When gaseous InHF⁻ (singlet, anion of: fluorohydridoindium) is calculated with ωB97X-D3(BJ), the zero-point energy is 0.133 eV. We ran B2GP-PLYP-D3(BJ)//ωB97X-D3(BJ) on gaseous LaHCl2 (name: dichlorohydridolanthanum) (remark: not checked against measurements) and found that its vertical ionization energy is 9.38 eV, its adiabatic ionization energy is 8.56 eV, its vertical electron affinity is 1.17 eV, its adiabatic electron affinity is 1.25 eV and its anion vertical detachment energy is 1.36 eV. We ran DFT-HSE06 on Ag on Zr's site in ZrO2 (P42/nmc) (with the pure elements as reservoirs) (remark: a hybrid suits this metal reservoir poorly; not checked against measurements) and found that its formation energy with Fermi level in mid gap is 10.88 eV, its most stable charge with Fermi level in mid gap is -3 e, its formation energy with Fermi level at valence band top (charge +1) is 12.91 eV, its formation energy with Fermi level at valence band top (charge 0) is 14.10 eV, its formation energy with Fermi level at valence band top (charge -1) is 15.32 eV and its formation energy with Fermi level at valence band top (charge -2) is 17.08 eV. We ran ωB97M-V/SMD//B3LYP-D4 on the aqueous cleavage of the Si-O bond of Si(OH)2-O in the ring Si(OH)2O(Si(OH)2O) (a cluster model of strained SiO2) by HF2⁻ (3 further explicit waters, etchant at 1 mol/L, associative path) (remark: this method missed its lab check) and found that its Gibbs energy barrier at 25 °C (largest rise from the reactants or any minimum reached first) is 16.7 kJ/mol and its log10 of the Eyring rate per bond in s⁻¹ (25 °C, 1 mol/L of etchant) is 9.9. When the chromium–tin neutral-atom pair in isolation (lowest-energy state found, classical scattering from the repulsive branch, as a function of c.m. collision energy) is calculated with scalar-relativistic LDA (remark: not checked against measurements), the momentum-transfer cross section (at 100 eV) is 4.47 Å², the momentum-transfer cross section (at 300 eV) is 2.73 Å², the momentum-transfer cross section (at 1000 eV) is 1.43 Å² and the momentum-transfer cross section (at 3000 eV) is 0.756 Å². When an O atom (bonded to 3 In at 2.07 to 2.14 Å) in amorphous 4:2:3 indium-gallium-zinc oxide (pristine, quenched model 3) is calculated with DFT-r2SCAN (remark: such values missed their lab check; a learned potential made the glass), the quadrupole coupling C_Q of ¹⁷O is 3.39 MHz and the field-gradient asymmetry η is 0.82. We ran HISS on a vacancy of Ge in diamond-cubic Ge (Fd-3m) (net spin 1 μB at charge -1 and 2 μB at charge -2, in a metastable form at charge -1) (remark: the spin is unsure; this method missed its lab check) and found that its transition level above valence band (-1/-2) is 0.59 eV and its transition level below conduction band (-1/-2) is 0.48 eV. We ran DFT-r2SCAN on an In atom (bonded to 5 O; 2.52 Å from the defect) at interstitial H (charge -1; as a hydroxyl; nearest metals Zn at 2.4 Å, Zn at 2.5 Å, In at 2.5 Å, In at 2.9 Å and In at 3.3 Å) in amorphous In-Ga-Zn oxide (In:Ga:Zn = 5:1:3) (remark: not checked against measurements; a learned potential made the glass; it may ionize in a larger cell; metals trap two of the electrons, and in HSE06 such forms are almost never as stable as charge +1; includes a lasting rearrangement of the glass; without the cell's charged background, about 0.2 eV higher per unit of positive charge; with the core hole its sign may differ) and found that its initial-state In 1s binding-energy shift (relative to its element's mean in the defect-free film) is 0.38 eV and its initial-state In 1s binding-energy shift (relative to the same atom without the defect) is 0.21 eV. We ran CCSD(T)//ωB97X-D3(BJ) on the gas-phase ion-pair formation e⁻ + SiH2(PH3) → SiH(PH3)⁺ + H⁻ + e⁻ (remark: not checked against measurements) and found that its thermochemical threshold energy at 0 K is 9.35 eV. When P_Os at the (0001) I2 stacking fault in Os (P6_3/mmc) is calculated with DFT-r2SCAN (remark: not checked against measurements; the reference site may not be converged; a lower structure may be missing), the segregation energy (on the site nearest the fault plane, negative if bound) is -0.597 eV. When an O atom (bonded to 3 In and 1 Ga; 3.58 Å from the defect) at an O vacancy (charge 0; the missing O was bonded to 4 In; nearest metals In at 1.7 Å, In at 2.1 Å, In at 2.5 Å, In at 2.6 Å and Ga at 3.8 Å) in amorphous indium-gallium oxide (1:1 In:Ga) is calculated with DFT-r2SCAN (remark: not checked against measurements; a learned potential made the glass; includes a lasting rearrangement of the glass; with the core hole its sign may differ), the initial-state O 1s binding-energy shift (relative to its element's mean in the defect-free film) is 0.16 eV and the initial-state O 1s binding-energy shift (relative to the same atom without the defect) is 0.05 eV. We ran RPBE//rev-vdW-DF2 on H transfer from N2H4* to Me-amd* to form HMe-amd* and NH2NH* on Ni(111) (HMe-amd: N,N'-dimethylacetamidine, Me-amd: N,N'-dimethylacetamidinate) and found that its activation barrier from the separately adsorbed reactants is 1.03 eV. When the gas-phase dissociative ionization e⁻ + Mg(allyl)2 → Mg(allyl) + allyl⁺ + 2 e⁻ is calculated with PBE0-D3(BJ)//ωB97X-D3(BJ) (remark: not checked against measurements), the thermochemical threshold energy at 0 K is 10.26 eV. When the reaction [C4H10O3P]* + Mo(cht)(CO)3 → [C4H10O3P]Mo(cht)(CO)2* + CO (Mo(cht)(CO)3 = tricarbonyl(cycloheptatriene)molybdenum) at a full inhibitor layer of butylphosphonic acid (bound by BuPO3H2 + OH* → PC4H10O3* + H2O; 5.4 per nm²) on amorphous Al2O3 surface bearing 7.2 OH groups per nm² (1.11 nm² periodic slab, gas held at 10 Pa) is calculated with transition-state theory on r2SCAN+rVV10 (remark: not checked against measurements; a higher saddle may lie on the way; from a constrained structure, not a true saddle; one patch of a glass that a learned potential made; the reference layer relaxed to a lower form; the slab has a lower form; with estimated vibrations), the Arrhenius activation energy of the reaction from the adsorbed state (250 °C) is 2.88 eV, the log10 of the prefactor of the reaction from the adsorbed state in s⁻¹ (250 °C) is 11.8, the log10 of the rate constant of the reaction from the adsorbed state in s⁻¹ (250 °C) is -15.9, the log10 of the reverse rate constant in s⁻¹ (250 °C) is 9.4 and the log10 of the reaction probability per collision (250 °C) is -27.5. We ran ωB97M-V//ωB97X-D3(BJ) on the gas-phase dissociation GeMe2(NH2)2⁺ → GeMe(NH2)2 + CH3⁺ (remark: not checked against measurements) and found that its dissociation energy at 0 K is 4.83 eV. When an O atom (bonded to 3 Ga; 2.63 Å from the defect) at an O vacancy holding one H (charge -1; as H on metal; the missing O was bonded to 2 In and 1 Ga; nearest metals Ga at 1.8 Å, In at 2.2 Å, Zn at 2.7 Å, Ga at 3.0 Å and In at 3.2 Å) in a-InGaZnO4 at a low density of 4.75 g/cm³ is calculated with LAK on r2SCAN geometries (remark: such values missed their lab check; a learned potential made the glass; it may ionize in a larger cell; metals trap two of the electrons, and in HSE06 such forms are almost never as stable as charge +1), the quadrupole coupling C_Q of ¹⁷O is 5.40 MHz. We ran DFT-PBEsol on Ta2N (P-3m1) (remark: not checked against measurements) and found that its product ρλ of resistivity and mean free path (constant mean free path, along a) is 11.5 ×10⁻¹⁶ Ω m², its product ρλ of resistivity and mean free path (constant mean free path, along c) is 8.18 ×10⁻¹⁶ Ω m² and its product ρλ of resistivity and mean free path (constant mean free path, averaged over directions) is 10.1 ×10⁻¹⁶ Ω m². When the etch reaction 1/2 In2O3(s) + 3 HCl(g) + 2 pyridine(g) → InCl3(py)2(g) + 1.5 H2O(g) (py = pyridine) of In2O3 bulk phase (Ia-3) is calculated with HSE06-D3(BJ)//r2SCAN+rVV10 (remark: only r2SCAN+rVV10 has a lab check's verdict), the overall reaction energy per atom removed is -2.58 eV. When the aqueous half-reaction [CrO2Cl(OH)] + 2 H2O + 3 H⁺ + 3 e⁻ ⇌ [CrCl(OH)2(H2O)3] is calculated with PBE0-D3(BJ)/SMD//B3LYP-D4 with no outer waters (remark: the same calculation in ωB97M-V/SMD missed its lab check; the method's mean absolute error on like measurements is 0.38 V), the standard reduction potential vs SHE is 1.34 V. We ran CCSD(T)//ωB97X-D3(BJ) on the gas-phase dissociative electron attachment e⁻ + SiH3(OPh) → SiH2(OPh) + H⁻ (remark: not checked against measurements) and found that its thermochemical threshold energy at 0 K is 3.23 eV. We ran ωB97X-D3(BJ) on gaseous CaS⁻ (doublet, anion of: calcium monosulfide) and found that its zero-point energy is 0.028 eV and its harmonic wavenumber is 450 cm-1. We ran DFT-HSE06 on As_{Sb} in InSb-I (μ_i = μ_i(pure element) for every species) (remark: an unsure finite-size correction; not checked against measurements) and found that its formation energy with Fermi level in mid gap is -0.15 eV, its most stable charge with Fermi level in mid gap is 0.00 e and its formation energy with Fermi level at valence band top (charge 0) is -0.15 eV. When P-doped 3C-SiC (F-43m) with 6.25% of the C sites substituted (3.0×10²¹ cm⁻³) (neutral dopants arranged periodically, fixed undoped r2SCAN cell, without spin-orbit interaction) is calculated with LAK on r2SCAN geometries (remark: not checked against measurements), the band velocity relative to the undoped band's (corrected for the array's band folding, at the Fermi surface) is 1.02, the spectral weight kept by the unfolded band (at the Fermi surface) is 86 %, the share of the band on P (at the Fermi surface) is 5.5 % and the share of the band on the replaced atom before doping (at the Fermi surface) is 1.4 %. When a pseudomorphic Al overlayer on Nb(110) is calculated with r2SCAN+rVV10, the lower principal misfit strain (positive if stretched) (against its own fcc (111)) is -4.7 %, the higher principal misfit strain (positive if stretched) (against its own fcc (111)) is 16.8 % and the biaxial misfit strain (positive if stretched) (against bcc (110) at the same volume per atom) is 4.0 %. When the unimolecular gas-phase decomposition of Bi(NH2) to Bi + NH2 is calculated with B2GP-PLYP-D3(BJ)//ωB97X-D3(BJ) (remark: not checked against measurements), the bond dissociation energy at 0 K is 2.02 eV. When O-site vacancy in 1:2 In:Zn amorphous oxide (cation atomic ratio) (averaged across sites, E_F at the CBM, relative to half the O2 energy) is calculated with DFT-r2SCAN (remark: a learned potential made the glass; not checked against measurements), the formation energy (charge +2) is 2.46 eV. When the gas-phase reaction SnH3(tBu) → SnH2 + isobutane is calculated with ωB97M-V//PBE0-D3(BJ) (remark: not checked against measurements; unsure, as CCSD(T) disagrees), the activation enthalpy at 298 K (one step) is 230.4 kJ/mol, the Gibbs energy of activation at 298 K and 1 bar (one step) is 227 kJ/mol, the Gibbs energy of activation at 500 K and 1 bar (one step) is 225 kJ/mol and the Gibbs energy of activation at 700 K and 1 bar (one step) is 223 kJ/mol. When NH* → H* + N* on Co/Si-terminated CoSi(100) is calculated with harmonic transition-state theory on r2SCAN+rVV10//rev-vdW-DF2 (remark: the same calculation in rev-vdW-DF2 missed its lab check on barriers; the slab's lower magnetic state isn't used), the log10 of the forward rate constant in s⁻¹ (200 °C) is -0.6, the log10 of the forward rate constant in s⁻¹ (300 °C) is 1.8 and the log10 of the forward rate constant in s⁻¹ (400 °C) is 3.6. When one impact of a neutral 5 eV H atom on 1L-MoS2 (incident along the normal, on a line that passes 1.44 Å from S at the top and 1.89 Å from S at the top, slab at 0 K) is calculated with r2SCAN molecular dynamics (remark: not checked against measurements; the error in the total energy is over a tenth of the energy lost; one trajectory, not a mean), the kinetic energy of the transmitted H is 4.83 eV and the share of its energy that the transmitted H keeps is 96.6 %. We ran harmonic transition-state theory on optB88-vdW//rev-vdW-DF2 on the reaction CH3OH* → CH3* + OH* on Ir(111) precovered with 13.6 F per nm² (1.03 nm² cell) (remark: the same calculation in rev-vdW-DF2 missed its lab check on clean surfaces' barriers; any barrier to entering the layer is left out; only an estimate, as no saddle converged) and found that its log10 of the reaction probability per collision from the gas (300 °C, if the layer doesn't block it) is 0.0. We ran PBE0-D3(BJ) on r2SCAN+rVV10 geometries on the reaction Ti-O + H2O → Ti-OH + H-O of one molecule with one Ti-O bond in amorphous SrTiO3 network (single representative site, bond length 1.83 Å, nearest neighbors 5 O for the attacked Ti and 2 Ti and 2 Sr for the leaving O, whose other bonds lie at 90°, 94° and 129° to the breaking bond) (remark: a learned potential made the glass) and found that its computed gap of the cell at Γ (before the molecule comes) is 5.65 eV and its computed gap of the cell at Γ (with the molecule beside it, before it reacts) is 5.61 eV. We ran r2SCAN+rVV10 on Pd_4 on clean monoclinic HfO2(-111) (adsorbed without reacting with the surface) (remark: this method missed its lab check) and found that its energy of the heaped or upright form less the flat-lying form is -0.48 eV.